Calculated properties

Formula & System & Method & Remark & Result \\
\hline
elementary step SiHOC(CH3)(CHC(CH3)(O))(ads) → acac(ads) + SiH(ads) on the Ir(111) surface & acac: acetylacetonate & harmonic transition-state theory on r2SCAN+rVV10//rev-vdW-DF2 & the same calculation in rev-vdW-DF2 missed its lab check on barriers & log₁₀ of the forward rate constant kf (s⁻¹) at 200 °C 5.7; log₁₀ of the forward rate constant kf (s⁻¹) at 300 °C 7.0; log₁₀ of the forward rate constant kf (s⁻¹) at 400 °C 7.8; log10 kb (s⁻¹ per site, unit coverages) at 300 °C 8.7 \\
I loss from SiI2OCH(CH2N(CH3)2)(CH3)* to give SiIOCH(CH2N(CH3)2)(CH3)* + I* on the Ni/Si-terminated (111) facet of NiSi & - & harmonic transition-state theory on r2SCAN+rVV10//rev-vdW-DF2 & the same calculation in rev-vdW-DF2 missed its lab check on barriers & log₁₀ of the forward rate constant kf (s⁻¹) at 200 °C 11.6; log₁₀ of the forward rate constant kf (s⁻¹) at 300 °C 11.8; log₁₀ of the forward rate constant kf (s⁻¹) at 400 °C 12.0; log10 kb (s⁻¹ per site, unit coverages) at 300 °C 7.9 \\
reaction cyclo[C(CH2CH3)CH2CH2CHCH]* → EtCpH* + H* on Al/Co-terminated CoAl(110) & EtCpH: 1-ethylcyclopentadiene & harmonic transition-state theory on rev-vdW-DF2 & this method missed its lab check on barriers & log₁₀ of the forward rate constant kf (s⁻¹) at 200 °C 8.9; log₁₀ of the forward rate constant kf (s⁻¹) at 300 °C 9.5; log₁₀ of the forward rate constant kf (s⁻¹) at 400 °C 10.0; log10 kb (s⁻¹ per site, unit coverages) at 300 °C 2.8 \\
CH3CH(CH3)OH(a) → CH3CH(CH3)O(a) + H(a) on the Ni(111) facet & - & harmonic transition-state theory on RPBE//rev-vdW-DF2 & - & log₁₀ of the forward rate constant kf (s⁻¹) at 200 °C 3.6; log₁₀ of the forward rate constant kf (s⁻¹) at 300 °C 5.3; log₁₀ of the forward rate constant kf (s⁻¹) at 400 °C 6.5; log10 kb (s⁻¹ per site, unit coverages) at 300 °C 2.5; base-10 logarithm of the reactive sticking coefficient at 300 °C -12.5 \\
conversion of adsorbed N2H4 and adsorbed bromine into adsorbed NH2NH and adsorbed HBr on N/Ti-terminated TiN(100) & - & harmonic transition-state theory on optB88-vdW//rev-vdW-DF2 & the same calculation in rev-vdW-DF2 missed its lab check on barriers; freeing the products takes more than this barrier; a lower minimum lies just before the saddle; only an estimate, as no saddle converged; a reactant or product has no intact minimum & log10 of the forward rate constant in s⁻¹ at 200 °C, per site at unit coverages -0.3; log10 of the forward rate constant in s⁻¹ at 300 °C, per site at unit coverages 2.3; log10 of the forward rate constant in s⁻¹ at 400 °C, per site at unit coverages 4.1 \\
reaction MoCp2Cl2* + BH2* → MoCp2Cl* + BH2Cl* on Mo(110) & - & harmonic transition-state theory on rev-vdW-DF2 & this method missed its lab check on barriers; the barrier may be far too high, as the path may not begin at the reactant's lowest pose & log10 of the forward rate constant in s⁻¹ at 200 °C, per site at unit coverages -6.2; log10 of the forward rate constant in s⁻¹ at 300 °C, per site at unit coverages -2.9; log10 of the forward rate constant in s⁻¹ at 400 °C, per site at unit coverages -0.6; log10 kb (s⁻¹ per site, unit coverages) at 300 °C -22.5 \\
elementary step SiHCH2CHCH2* → CH2CHCH2* + SiH* on CoSi(100) with mixed Co/Si termination & - & harmonic transition-state theory on optB88-vdW//rev-vdW-DF2 & the same calculation in rev-vdW-DF2 missed its lab check on barriers & log₁₀ of the forward rate constant kf (s⁻¹) at 200 °C 2.0; log₁₀ of the forward rate constant kf (s⁻¹) at 300 °C 3.9; log₁₀ of the forward rate constant kf (s⁻¹) at 400 °C 5.2; log10 kb (s⁻¹ per site, unit coverages) at 300 °C 5.6 \\
the reaction ScBr3* → ScBr2* + Br* on Al/Sc-terminated Al3Sc(111) & - & harmonic transition-state theory on r2SCAN+rVV10//rev-vdW-DF2 & the same calculation in rev-vdW-DF2 missed its lab check on barriers & log₁₀ of the forward rate constant kf (s⁻¹) at 200 °C 3.3; log₁₀ of the forward rate constant kf (s⁻¹) at 300 °C 4.9; log₁₀ of the forward rate constant kf (s⁻¹) at 400 °C 6.0; log10 kb (s⁻¹ per site, unit coverages) at 300 °C 10.6; base-10 logarithm of the reactive sticking coefficient at 300 °C 0.0 \\
the reaction C2H6* → 2 CH3* on Si-terminated hexagonal MoSi2(10-11) & - & harmonic transition-state theory on rev-vdW-DF2 & this method missed its lab check on barriers; only an estimate, as no saddle converged & log₁₀ of the forward rate constant kf (s⁻¹) at 200 °C -12.0; log₁₀ of the forward rate constant kf (s⁻¹) at 300 °C -7.7; log₁₀ of the forward rate constant kf (s⁻¹) at 400 °C -4.7; log10 kb (s⁻¹ per site, unit coverages) at 300 °C -11.3; base-10 logarithm of the reactive sticking coefficient at 300 °C -19.6 \\
decomposition step of surface-bound cyclic CH2CH2CH2CH2CH2CH2 to cyclic CH2CH2CH2CH2CH2CH plus adsorbed H on Cu(111) & - & harmonic transition-state theory on optB88-vdW//rev-vdW-DF2 & the same calculation in rev-vdW-DF2 missed its lab check on barriers & log₁₀ of the forward rate constant kf (s⁻¹) at 200 °C -2.5; log₁₀ of the forward rate constant kf (s⁻¹) at 300 °C 0.0; log₁₀ of the forward rate constant kf (s⁻¹) at 400 °C 1.9; log10 kb (s⁻¹ per site, unit coverages) at 300 °C 8.8; base-10 logarithm of the reactive sticking coefficient at 300 °C -9.7 \\
the reaction CHCHO* → C2H2* + O* on Rh(111) & - & harmonic transition-state theory on optB88-vdW//rev-vdW-DF2 & the same calculation in rev-vdW-DF2 missed its lab check on barriers & log₁₀ of the forward rate constant kf (s⁻¹) at 200 °C -0.4; log₁₀ of the forward rate constant kf (s⁻¹) at 300 °C 1.8; log₁₀ of the forward rate constant kf (s⁻¹) at 400 °C 3.5; log10 kb (s⁻¹ per site, unit coverages) at 300 °C -0.3 \\
elementary reaction Al(C2H5)3* → Al(C2H5)2* + C2H5* on the Al-terminated (001) surface of θ-phase CuAl2 with chlorine preadsorbed at 8.2 atoms/nm² & surface cell area 1.46 nm² & harmonic transition-state theory on rev-vdW-DF2 & this method missed its lab check on clean surfaces' barriers; the surface itself rearranges; may be too fast, as any rise to the separated fragments isn't counted & log₁₀ of the forward rate constant kf (s⁻¹) at 200 °C 6.1; log₁₀ of the forward rate constant kf (s⁻¹) at 300 °C 7.0; log₁₀ of the forward rate constant kf (s⁻¹) at 400 °C 7.7 \\
reaction Zr(Cp)* + H* → Zr* + CpH* on Si-terminated ZrSi2(021) (axes c < a < b) & - & harmonic transition-state theory on rev-vdW-DF2 & this method missed its lab check on barriers; only an estimate, as no saddle converged & log10 of the forward rate constant in s⁻¹ at 200 °C, per site at unit coverages -25.1; log10 of the forward rate constant in s⁻¹ at 300 °C, per site at unit coverages -18.4; log10 of the forward rate constant in s⁻¹ at 400 °C, per site at unit coverages -13.8; log10 kb (s⁻¹ per site, unit coverages) at 300 °C 0.2 \\
the reaction SiH2CH3* → SiHCH3* + H* on Si-terminated MnP-type RhSi(011) (axes b < a < c) & - & harmonic transition-state theory on r2SCAN+rVV10//rev-vdW-DF2 & the same calculation in rev-vdW-DF2 missed its lab check on barriers & log₁₀ of the forward rate constant kf (s⁻¹) at 200 °C 11.4; log₁₀ of the forward rate constant kf (s⁻¹) at 300 °C 11.7; log₁₀ of the forward rate constant kf (s⁻¹) at 400 °C 11.9; log10 kb (s⁻¹ per site, unit coverages) at 300 °C 10.5 \\
the reaction NH* → H* + N* on Si-terminated C49-TiSi2(021) (axes a < c < b) & - & harmonic transition-state theory on r2SCAN+rVV10//rev-vdW-DF2 & the same calculation in rev-vdW-DF2 missed its lab check on barriers & log₁₀ of the forward rate constant kf (s⁻¹) at 200 °C -0.4; log₁₀ of the forward rate constant kf (s⁻¹) at 300 °C 2.0; log₁₀ of the forward rate constant kf (s⁻¹) at 400 °C 3.6; log10 kb (s⁻¹ per site, unit coverages) at 300 °C -0.4 \\
AlCl(ads) → Al(ads) + Cl(ads) on Al3Ti(110) (Al termination) & - & harmonic transition-state theory on RPBE//rev-vdW-DF2 & - & log₁₀ of the forward rate constant kf (s⁻¹) at 200 °C 4.8; log₁₀ of the forward rate constant kf (s⁻¹) at 300 °C 6.1; log₁₀ of the forward rate constant kf (s⁻¹) at 400 °C 7.1; log10 kb (s⁻¹ per site, unit coverages) at 300 °C 9.2; base-10 logarithm of the reactive sticking coefficient at 300 °C 0.0 \\